Simulation summary

elementary step cyclo[CH2CH2CH2CH2CH2]* → cyclo[CH2CH2CH2CH2CH]* + H* over Si-terminated MoSi2(112) (tetragonal phase) by optB88-vdW//rev-vdW-DF2 (remark: the same calculation in rev-vdW-DF2 missed its lab check) => forward barrier E_a,fwd, referenced to the adsorbed reactant 1.36 eV, apparent activation barrier, referenced to the gas-phase reactant 0.84 eV
amorphous In-Ga-Zn oxide (In:Ga:Zn = 1:1:4), O atom (bonded to 2 Ga and 1 Zn at 1.86 to 1.89 Å), defect-free, quenched sample 3 by r²SCAN with semicore states (remark: such values missed their lab check; a learned potential made the glass) => C_Q(¹⁷O) 5.51 MHz
helium–iron neutral-atom pair in isolation, lowest-energy state found, μ > 0 for Fe(δ+) polarity by scalar-relativistic r²SCAN => dipole moment at a separation of 1.2 Å -0.96 D, dipole moment at a separation of 1.3 Å -2.41 D, dipole moment at a separation of 1.4 Å -2.32 D, dipole moment at a separation of 1.5 Å -2.21 D, dipole moment at a separation of 1.6 Å -2.08 D, dipole moment at a separation of 1.8 Å -2.00 D
gaseous In(NH3), name: ammineindium by B2GP-PLYP-D3(BJ)//ωB97X-D3(BJ) (remark: not checked against measurements) => ionization energy without geometry relaxation 4.85 eV, adiabatic ionization potential 4.87 eV, adiabatic electron affinity (anion is a weakly bound complex of fragments) 0.10 eV, vertical photodetachment energy of the anion (loosely associated fragments) 0.38 eV
CCHCHCCCHO* + O* → CCHCHCCCO* + OH* step on the (211) surface of Ir by rev-vdW-DF2 (remark: not checked against measurements) => Δ_rE for separately adsorbed species 0.15 eV
amorphous Al2O3 film surface with an areal OH density of 7.2/nm², bis(tert-butylimido)bis(dimethylamido)molybdenum adsorbed on a full inhibitor layer of (dimethylamino)trimethylsilane (bound by SiMe3(NMe2) + H* → SiC3H9* + C2H7N; 2.7 per nm²), less one molecule per cell,, supercell area 1.11 nm², p_gas = 10 Pa by transition-state theory on rev-vdW-DF2//r²SCAN+rVV10 (remark: not checked against measurements; crowded by its periodic images; one patch of a glass that a learned potential made; the slab has a lower form; with estimated vibrations) => log10 of the fractional coverage of physisorbed or chemisorbed intact molecules in equilibrium with the gas at 250 °C, not counting reactions -7.2
aqueous cleavage of the B-O bond of [B(OH)2(OOH)-OH]⁻ by H2O2 (keeping its O-O bond), 3 further explicit waters, etchant at 1 mol/L, an alternative to the lowest path found, dissociative path by PBE0-D3(BJ)/SMD//B3LYP-D4 (remark: this method missed its lab check) => activation free energy at 25 °C (largest rise from the reactants or any earlier minimum) 62.1 kJ mol⁻¹
first transition state in the aqueous oxidation of the Ge-Si bond of Ge(GeH3)2(OH)-SiH3 (a cluster model of SiGe) by peracetic acid, 3 further explicit waters, etchant at 1 mol/L, multistep oxidation; at this point: Si-O forms by ωB97M-V/SMD//B3LYP-D4 (remark: the vibrations don't confirm a saddle) => Ge-Si Wiberg bond order (bond to the leaving group) 0.95, net atomic charge of the germanium centre from intrinsic atomic orbitals 0.35 e, net atomic charge of the leaving Si from IAO population analysis 0.50 e
Nb(CH3)3Cl2/Si2Cl6/H2 thermal ALD of NbSi2 (dosed in that order) on Si-terminated NbSi2(10-12), doses: 10 Pa for 2 s then 100 Pa for 10 s then 100 Pa for 10 s, with 5 s purges by a mean-field microkinetic model on optB88-vdW//rev-vdW-DF2 (worse than guessing on published processes) (remark: this model missed its lab check; the model has no sink for the precursor's carbon, so any that stays limits growth; some by-products' volatility is assumed; saturation is unsure, as dense layers rebuild the surface; no growth of NbSi2, with solid C favoured; that may be false, as this functional puts deposition too far uphill; not yet steady) => net areal density of Nb atoms added per cycle at 100 °C 0.00 atoms/nm², net areal density of Si atoms added per cycle at 100 °C -0.0084 atoms/nm²
rutile TiO2 with 2 Ti replaced by La and 1 oxygen vacancy in a supercell of 8 formula units, lowest-energy config. found, film: (001), biaxial strain: 0%, SG P1, axes: ideal rutile with a ≤ b, single domain, const. strain, T = 0 K by r²SCAN+rVV10 with PBEsol's Born charges and ε∞ (remark: this method missed its lab check; the rutile cell is partly reconstructed; undoped rutile TiO2 comes out much too soft) => out-of-plane differential permittivity averaged over fields from −1 to +1 MV/cm 24.9, field-induced polarization perpendicular to the film at 1 MV/cm, for the stiffer field polarity 2.11 μC cm⁻², volumetric energy storage density (ESD) at 1 MV/cm across the film thickness in the stiffer bias polarity 1.05 J/cm³
oxidative reaction between the HO2⁻ ion and the Si–H bond of Si(GeH3)3–H (model cluster for SiGe) in aqueous medium, with 3 extra water molecules treated explicitly, 1 mol L⁻¹ etchant, oxidation via a multistep mechanism by r²SCAN-D4/SMD//B3LYP-D4 (remark: this method missed its lab check; the change with temperature is unreliable) => lg(k/s⁻¹) per bond from Eyring theory at 80 °C and c(etchant) = 1 mol/L 4.6
splitting of CoH(PF3)4* into CoH(PF3)3* and PF3* on the CoSi2(111) surface with silicon as the outermost layer by RPBE//rev-vdW-DF2 (remark: the reactant is unbound in this method, so this means little) => forward barrier E_a,fwd, referenced to the adsorbed reactant 1.81 eV
gas-phase dissociative ionization e⁻ + TeCl(SMe) → TeCl⁺ + SMe + 2 e⁻ by r²SCAN-D4//ωB97X-D3(BJ) (remark: not checked against measurements) => E_th (thermochemical, 0 K) 10.99 eV
gas-phase dissociation Si(nPr)(OMe)3 → Si(OMe)3 + nPr by B2GP-PLYP-D3(BJ)//ωB97X-D3(BJ) (remark: not checked against measurements) => bond strength (BDE, 0 K) 3.92 eV
free-standing (-101) slab of monoclinic (P21/c) Hf0.5Zr0.5O2 with 16 cation layers, layered order with Hf and Zr each on every other plane, no surface passivation by r²SCAN+rVV10 (remark: not checked against measurements) => average metal–oxygen bond distance for surface O bonded to 2 cations 2.01 Å, average net atomic charge (Bader) of surface oxygen with 2 cation neighbors -1.27 e, average metal–oxygen bond distance for surface O bonded to 3 cations 2.11 Å, average net atomic charge (Bader) of surface oxygen with 3 cation neighbors -1.31 e
the gas-phase protolysis NiCp2 + HCl → NiCpCl + CpH by r²SCAN-D4//ωB97X-D3(BJ) (remark: the same calculation in ωB97M-V missed its lab check on activation energies; part of the path wasn't followed, so the barrier may be higher) => activation enthalpy at 298 K relative to the separated reactants on the triplet surface 31.9 kJ mol⁻¹